Calculated properties

Calculations on Ti7Al [Fm-3m] with DFT-LDA yield an electronic DOS in a window of about ±0.4 eV centered on the Fermi energy of 1.539 states/eV per atom.
Calculations on an Al<sub>Rh</sub><sup>0</sup> center in AlCuPdRh [F-43m] (32-atom supercell) with r2SCAN+SOC yield an electronic DOS in a window of about ±0.4 eV centered on the Fermi energy of 0.295 states/eV per atom.
Calculations on a V<sub>Sr</sub><sup>0</sup> center in Ga<sub>3</sub>InAu<sub>4</sub>Sr<sub>2</sub> [P-4m2] (30-atom cell, μ<sub>i</sub> = μ<sub>i</sub>(pure element)) with HSE (remark: doubtful: it includes the strain energy of another functional's geometry) yield an energy of formation of 3.32 eV.
Calculations on the (110) surface of CrMnAl2 [P4mm] (10.2 Å film) with GGA-PBEsol yield a work function Φ of 4.58 eV.
With GGA-PBEsol, we obtain for CaB4 [Pnma] an atomic volume of 9.7 Å3/atom.
With PET-MAD-S 1.6+D3(BJ) (machine-learned potential), we obtain for a Li<sub>i</sub><sup>0</sup> center in ordered PtS<sub>0.8</sub>Se<sub>1.2</sub> [P3m1] (60-atom cell, μ<sub>i</sub> = μ<sub>i</sub>(pure element)) an energy of formation of -1.69 eV.
With r2SCAN+rVV10, we obtain for a V<sub>Ni</sub><sup>0</sup> center (site 2 of 4) in Ni<sub>9</sub>Fe<sub>2</sub>Ta [P4/mmm] (48-atom supercell) an electronic DOS in a window of about ±0.4 eV centered on the Fermi energy of 0.530 states/eV per atom, a near-E<sub>F</sub> spin polarization of -47.25 %, a net spin magnetic moment per cell of 41.03 μ_B and a largest atomic spin magnetic moment of 3.323 μ_B.
Calculations on the (100) RuSrPF surface [P4/nmm] (thickness t = 6.0 Å) with r²SCAN yield an average nearest-neighbor distance of 2.330 angstrom, a vertical distance between the film's topmost and bottommost nuclei of 4.088 angstrom and a minimum atomic pair distance r<sub>min</sub> of 2.251 angstrom.
Calculations on a Zn<sub>Al</sub><sup>0</sup> center (next to 6 Al and 6 Zn) in Al<sub>3</sub>Zn<sub>2</sub> [P-3m1] (35-atom cell, Al-rich growth conditions) with r²SCAN yield an energy of formation of -0.05 eV.
With r2SCAN+D3(BJ)-ATM+SOC, we obtain for a (010)-oriented surface of Ga2SSeTe [Cm, monoclinic] (film 7.8 angstroms in thickness) an E<sub>vac</sub> − E<sub>VBM</sub> of 5.87 eV.
With vdW-DF2, we obtain for the (0001) CdO surface [P6<sub>3</sub>/m] (thickness t = 7.4 Å) an electron affinity χ of 5.37 eV.
Calculations on Cr<sub>3</sub>Sr<sub>4</sub>O<sub>10</sub> [I4/mmm] with HISS (remark: not the ground state) yield a largest atomic spin magnetic moment of 1.775 μ_B.
With HSE, we obtain for a neutral Ga vacancy (13-fold site) in LaRh2NiGa4 [R-3m] (32-atom cell, from the pure elements) (remark: doubtful: it includes the strain energy of another functional's geometry) an energy of formation of 1.92 eV.
Calculations on the (100) surface of Ta4Ga2N [Pbam] (10.8 Å film) with r²SCAN yield an E<sub>surf</sub> of 2.81 J/m^2.
Calculations on a Ge<sub>Si</sub> center (5-fold site) in OsThSi<sub>3</sub> [I4mm] (with 6.67% germanium) with HSE yield an electronic DOS in a window of about ±0.4 eV centered on the Fermi energy of 0.271 states/eV per atom.
With HSE, we obtain for a V<sub>Ba</sub><sup>0</sup> center (site 2 of 3) in Bi<sub>2</sub>Ba<sub>4</sub>O [P2<sub>1</sub>/m] (28-atom supercell) (remark: doubtful: the cell, or its vacuum, may be too small for this result) a calculated largest eigenvalue gap in the neighborhood of the Fermi level of 1.133 eV and a calculated E<sub>gap</sub> (HOMO-LUMO) of 1.133 eV.
With HSEsol, we obtain for the (101) La<sub>4</sub>Ba surface [I4/mmm] (thickness t = 11.0 Å) a work function Φ of 2.79 eV.
With GGA-PBEsol, we obtain for NiSrSiN [P4/nmm] a B<sub>0</sub> of 112 GPa.
With PBEsol+DMFT, we obtain for Cu<sub>2</sub>CdO<sub>3</sub> [P2/m] a maximum long-time d-shell magnetic moment in the paramagnetic phase of 0.797 μ_B and a max. d-shell μ<sub>inst</sub> of 0.923 μ_B.
With HSE, we obtain for the (110) IrVNbTi surface [F-43m] (thickness t = 10.9 Å) a calculated band gap of 0.00 eV.
Calculations on an As<sub>Se</sub> center in Ag<sub>3</sub>TeSe<sub>3</sub>Br [R3m] (site fraction 1/12) with TM yield a net spin magnetic moment per cell of 0.997 μ_B and a largest atomic spin magnetic moment of 0.246 μ_B.
With HSE, we obtain for the (110) K<sub>2</sub>FrAs surface [Fm-3m] (thickness t = 8.8 Å) a calculated band gap of 0.21 eV.
Calculations on Pb<sub>2</sub>MgS<sub>2</sub>Se [P3m1] with PET-OMat-S (machine-learned potential) yield an enthalpy of formation of -0.78 eV per atom.
With r²SCAN, we obtain for the (010) surface of HfZr2MoC4 [C2/m] (6.4 Å film) a work function Φ of 3.56 eV.